Computed values

At the HSE06 level, Y adatom on free-standing monolayer 2H-MoTe₂ (remark: such sites, shapes and spins missed their lab check) shows a N_↑ − N_↓ (q = +2) of 1 Bohr magnetons, a nearest-neighbour Y–Te distance in charge state +2 of 2.89 Å, a vertical height of Y above the outermost atomic layer of the monolayer, charge state +2 of 1.98 Å, a net Bader charge of Y in the +2 charge state of 1.49 e, a N_↑ − N_↓ (q = +1) of 2 Bohr magnetons and a nearest-neighbour Y–Te distance in charge state +1 of 2.88 Å.

According to ωB97M-V//ωB97X-D3(BJ), gaseous (SiCl3)2O (name: hexachlorodisiloxane) has a Cl 3p contribution to the orbital from which the electron is removed in vertical ionisation of 100 % and a root-mean-square radius of the orbital emptied on vertical ionisation of 3.0 Å.

At the LAK on r2SCAN geometries level, an In atom (bonded to 6 O at 2.10 to 2.32 Å) in amorphous In₂O₃ (quenched sample no. 4, free of defects) (remark: such values missed their lab check, which had only other elements; a learned potential made the glass) shows a ¹¹⁵In quadrupolar coupling constant C_Q of 183 MHz.

At the HSE06-D3(BJ)//r2SCAN+rVV10 level, the etch step (*Ge)3GeH + H2O(g) + NH3(g) → (*Ge)3Ge(OH) + H2(g) + NH3(g) (H2O replacing H, with NH3 as the proton's relay) on (111)-oriented germanium in which every top surface atom carries one H atom (simulation cell of 1.25 nm²) (remark: its k-points omit Γ, so the gap may be too wide) shows a bottom of the slab's unoccupied states relative to vacuum at the end of the step, with any evolved gas removed of -3.12 eV.

At the r2SCAN+rVV10 level, an M-phase (P21/c) ZrO₂ (-101) film with 7 layers of metal ions and vacuum on both sides (nothing adsorbed on either face) (remark: not checked against measurements) shows an ECoN in cation layer 1 from the surface (mean of both sides) of 4.8, an ECoN in cation layer 2 from the surface (mean of both sides) of 6.8, an ECoN in cation layer 3 from the surface (mean of both sides) of 7.0 and an ECoN in cation layer 4 from the surface (mean of both sides) of 6.7.

At the r²SCAN level, N at the Σ11 (113)[1-10] symmetric tilt grain boundary in fcc Rh (one solute atom per 0.84 nm²) (remark: this method missed its lab check) shows a lowest segregation energy, referenced to an interstitial site in bulk Rh (negative values favour segregation) of -0.52 eV.

At the RPBE//r2SCAN+rVV10 level, the reaction H* + H* → H2(g) (recombinative desorption) at two neighbouring top atoms (N-H and N-H) on H-precovered AlN(000-1) (0.75 ML H coverage, 1.00 nm² surface cell) (remark: not checked against measurements) shows a reaction energy with products at infinite separation of 4.52 eV.

According to transition-state theory on rev-vdW-DF2//r2SCAN+rVV10, the reaction [C4H9S]* + GaMe3 → Me* + [C4H9S]GaMe2 (GaMe3 = trimethylgallium) at a full inhibitor layer of butanethiol (bound by BuSH → C4H9S* + ½ H2; 5.9 per nm²), less one molecule per cell, on clean Mo(110) surface (1.54 nm² supercell, gas pressure 10 Pa) (remark: not checked against measurements; from a constrained structure, not a true saddle; the top may be a constrained point on the way into the layer; with estimated vibrations) has a lg(k/s⁻¹) for the reaction starting from the adsorbed state, 250 °C of -1.4.

According to r²SCAN, a Si dangling bond (backed by two Si and one O) with B in place of the Si near the interface of La-doped HfO2/SiO2 on Si(001) (0.4 Å into the Si from interface 4, the lower (001) face of Si against SiO2) (remark: one site in one model; not checked against measurements) has a passivation reaction energy (negative if exothermic) exchanging atoms with α-rhombohedral B and Si (Fermi level at mid-gap of Si) of -0.10 eV.

According to HSE06 on r2SCAN+rVV10 geometries, layered hexagonal (held flat) GaN with Sc on 45.8% of the cation sites (stress-free, one quasi-random Ga26Sc22N48 cell) (remark: not checked against measurements) has a valence-band maximum relative to that of the wurtzite phase, aligned at the anions of 0.93 eV and a shift of the conduction band minimum from its wurtzite-phase value, referenced to the anions of -0.19 eV.

According to r2SCAN+rVV10, polar Pca2₁ HfO₂ containing Gd on 6.25% of cation sites together with compensating O-site vacancies on 1.56% of O sites ((111) film, 0% biaxial strain, Hf₃₀Gd₂O₆₃ SQS cell, single domain, axis 1 = long axis, axis 3 ∥ P (fluorite reference)) (remark: not checked against measurements) has an e33 of -1.37 C/m2, an e31 of -1.40 C/m2, an e32 of -1.43 C/m2, an e15 of -0.20 C/m2 and an e24 of 0.61 C/m2.

At the rev-vdW-DF2//r2SCAN+rVV10 level, the reaction O-H* + Mo(NMe2)4 → O-Mo(NMe2)3* + HNMe2 (Mo(NMe2)4 = tetrakis(dimethylamido)molybdenum) at a full inhibitor layer of (dimethylamino)trimethylsilane (bound by SiMe3(NMe2) + H* → SiC3H9* + C2H7N; 2.8 per nm²) on amorphous SiO2 with 4.1 OH per nm² (1.45 nm² cell) (remark: not checked against measurements; from a constrained structure, not a true saddle; one patch of a glass that a learned potential made; the slab has a lower form) shows a transition-state energy relative to the separated reactants of 2.30 eV and a ΔE‡ (from the adsorbed state) of 2.72 eV.

According to DD-r2SCAN, the (Hᵢ–v_Zn) defect complex in monoclinic InGaZnO₄ (IGZO) [P2/m] (ordered cations, spin moment of 1 μB in the 0 charge state and 0 μB in the -1 charge state) (remark: one charge is never the lowest (negative U); such barriers missed their lab check, and real ones can be far lower) has a classical electron-capture energy barrier from the crossing of the configuration-coordinate curves, initial charge 0 of 0.31 eV.

At the ωB97M-V/SMD//B3LYP-D4 with no outer waters level, the aqueous [Co(O₂)(H₂O)₅]⁺ ion (octahedral, quintet, ligand bound by 1 O; ligand, in any protonation state: peroxide) (remark: a ligand is largely a radical, so the oxidation state is only formal) shows an intrinsic atomic orbital partial charge on cobalt of 1.42 e, a total IAO charge on coordinated O₂ of -0.78 e, a mean IAO fragment charge per aquo ligand of 0.07 e, an intrinsic atomic orbital (IAO) charge of the most positive hydrogen of 0.436 e and a spin population on Co of 2.78.

At the HSE06 (relaxed in HSE06) level, N on O's site in amorphous Ga-Zn oxide (Ga:Zn = 1:1) (at an O site originally bonded to Ga at 1.92 Å, Ga at 1.96 Å, Zn at 2.00 Å, Zn at 2.21 Å) (remark: a learned potential made the glass; not checked against measurements, and a related check on crystals missed; one site in one model) shows a reaction energy for filling the oxygen vacancy with ½N₂ (charge state 0 → -1, Fermi level at the CBM, negative if favorable) of -1.23 eV and a reaction energy for filling the oxygen vacancy with ½N₂ (charge state +2 → -1, Fermi level at the CBM, negative if favorable) of -2.13 eV.

At the HSE06 level, an O vacancy (charge +1; the missing O was bonded to 3 In and 1 Ga; nearest metals Ga at 1.8 Å, In at 2.4 Å, In at 2.4 Å, In at 2.5 Å and Ga at 3.6 Å) in amorphous In-Ga-Zn oxide (In:Ga:Zn = 2:1:2) (remark: not checked against measurements; a learned potential made the glass) shows an energy measured from the midpoint of the two neighbouring charge states' energies (never thermodynamically stable if positive) of 1.29 eV.

At the LAK on r2SCAN geometries level, a Zn atom (bonded to 4 O; 3.34 Å from the defect) at interstitial H (charge -1; as H on metal; nearest metals Ga at 1.6 Å, Zn at 2.0 Å, Zn at 2.1 Å, Zn at 3.2 Å and Zn at 3.3 Å) in a-InGaZnO (In:Ga:Zn = 1:3:6) (remark: such values missed their lab check; a learned potential made the glass; usually not the lowest form at this charge) shows a nuclear quadrupole coupling constant C_Q of ⁶⁷Zn of -13.0 MHz.

At the r2SCAN+rVV10 level, monoclinic (P21/c) ZrO₂ where Ta occupies 6.25% of the cation sites and N occupies 3.12% of the anion sites (no applied stress, one SQS realization with cell contents Zr₃₀Ta₂O₆₂N₂) shows an orientationally averaged static dielectric constant, clamped cell of 20.4, a lowest principal clamped static permittivity ε^S of 16.3, an intermediate principal static dielectric constant at constant strain of 21.9 and a largest principal static dielectric constant at fixed strain of 22.9.

According to RPBE//r2SCAN+rVV10, the etch step *RuO + *O → RuO2(g) (the Ru is an adatom, and takes O from the terrace) on Ru(0001) with 8.9 O per nm² on its terrace (1.01 nm² cell) (remark: not checked against measurements) has a reaction energy to the adsorbed products, before desorption of -0.29 eV and a reaction energy to the adsorbed product in its lowest form found of -0.56 eV.

At the LDA level, sphalerite-structure GaN:(Mg,Si) with 12.5 at.% Mg and 12.5 at.% Si relative to all cations (no applied stress, one SQS realization with cell contents Ga₃₆Mg₆Si₆N₄₈) (remark: not checked against measurements) shows an energy relative to the wurtzite-type (B4) structure of -19.8 meV per formula unit.

At the RPBE//r2SCAN+rVV10 level, Si(100)-(2×1), with one H on each dimer atom, after replacing 3.4 H per nm² by F (1.18 nm² cell) (remark: r2SCAN+rVV10 missed its lab check on level shifts) shows a change in the vacuum level from the unmodified surface, with potentials aligned deep in the slab of 0.73 eV.

At the PBEsol on HSE06 geometries level, the (v_Ga–Ge_Ga) defect complex in beta-gallium oxide [C2/m] (charge 0, spin 1, on the Ga site with 4 O at a mean 1.84 Å and the Ga site with 4 O at a mean 1.84 Å, about C2h symmetry, nucleus: O with 2 Ga at 1.98 Å, with the most spin, mean of 2 alike) shows a ¹⁷O A_iso of -13.4 MHz, an anisotropic part b of the ¹⁷O hyperfine interaction (A∥ = a_iso + 2b) of -57.0 MHz, a ¹⁷O quadrupolar coupling constant CQ of -11.5 MHz and a Voronoi atomic spin population ρ of 0.790 electrons.

At the RPBE level, Si on Co's site at the basal ⟨a⟩ edge dislocation in hexagonal Co (cobalt) [P6₃/mmc] (1/3⟨11-20⟩(0001) slip system, line direction ξ = ⟨1-100⟩, 1 defect per 8.7 Å of line length) (remark: the same calculation in r2SCAN missed its lab check in other metals) shows a defect–dislocation interaction energy, with attraction counted as positive of 0.22 eV.

At the CCSD(T)//ωB97X-D3(BJ) level, gaseous VOF2 (name: difluorooxovanadium) (remark: not checked against measurements; a large triples correction) shows a vertical IE of 10.54 eV and an adiabatic ionization energy of 10.21 eV.

According to RPBE//rev-vdW-DF2, the reaction TiF4* + SiCl3* → TiF3* + SiCl3F* on Si-terminated C49-TiSi2(021) (axes a < c < b) (remark: the saddle is only one stage's, and another may be higher; DFT didn't follow the whole path) has an activation energy relative to the separately adsorbed reactants of 1.16 eV.

According to r2SCAN+rVV10, a surface Ni atom (bonded to 6 Al and 4 Ni, and to 2 O of the adsorbate; 0.2 Å below the adsorbate-free surface's top heavy atom) beside reacted O3 (split into 3 × O (on Al and Ni)) on pristine NiAl(110) (adsorbate coverage of 1.08 per nm²) (remark: other products may be lower) has a shortest Ni–Al bond length of 2.35 Å, a Ni-Al bond length (max) of 2.66 Å, a minimum Ni–Ni bond length of 2.71 Å, a max. Ni-Ni bond distance of 2.97 Å, a min. Ni-O bond length (O in adsorbate) of 1.99 Å and a longest Ni–O(ads) bond length of 2.02 Å.

At the scalar-relativistic MP2 level, an isolated pair of neutral Te atoms (lowest electronic state found, classical scattering by the repulsive part of the potential, by centre-of-mass energy) (remark: not checked against measurements) shows a momentum-transfer cross section at 100 eV of 5.92 Å² and a momentum-transfer cross section at 300 eV of 3.79 Å².

At the r2SCAN + T-matrix and Boltzmann transport level, the point defect P_B in c-boron arsenide (q = +1, S = 1/2, n_def = 1 × 10²⁰ cm⁻³, no scattering by free electrons or holes) (remark: this method missed its lab check on dopants that give free carriers; leaves out scattering by the defect's spin or reorientation; rough, as its electronic state depends on the k-points) shows a relative lowering of the 300 K lattice thermal conductivity of 92 % and a 300 K thermal resistivity rise due to defects of 7.7 m K/kW.

At the a collision-limit estimate on PBE0-D3(BJ) level, the gas-phase reaction BMe2Cl → BMeCl + Me (remark: not checked against measurements) shows a log10 k∞ (s⁻¹), upper bound, 200 °C of -28.2, a log10 k∞ (s⁻¹), upper bound, 300 °C of -20.0 and a log10 k∞ (s⁻¹), upper bound, 400 °C of -14.2.

At the r²SCAN level, the point defect Li_Sc in cubic Al₃Sc (scandium trialuminide) [Pm-3m] (rich limits from the elemental reference phases or the onset of spontaneous vacancy formation, neglecting secondary compound phases) (remark: not checked against measurements) shows a solution energy of Li under Al-rich conditions, relative to bulk Li of -0.25 eV and a solution energy of Li under Sc-rich conditions, relative to bulk Li of 1.71 eV.

At the rev-vdW-DF2//r2SCAN+rVV10 level, the ligand transfer F* + TiCl4 → Cl* + TiFCl3, which hands Cl to a top Al atom (originally bonded to 3 O and 3 F) on fluorinated alpha-Al₂O₃(0001), 15.3 F/nm² (surface area of 1.37 nm² per cell) (remark: not checked against measurements; a surface atom is also pulled from its site; the product has a lower form) shows an energy change of reaction, separated reactants to products after desorption of 2.55 eV and a desorption energy (E_des) of the gas-phase product of 1.16 eV.

According to DD-PBE0, interstitial oxygen in amorphous indium gallium oxide (In:Ga = 1:2) (peroxo site, q = 0 geometry: d(O–Ga) = 1.95 Å, d(O–In) = 2.20 Å, d(O′–Ga) = 2.02 Å, d(O′–In) = 2.17 Å) (remark: a learned potential made the glass; not checked against measurements, and a related check on crystals missed; one site in one model) has a transition level (0/-2) below Ec of 1.48 eV and a transition level (0/-2) above Ev of 2.44 eV.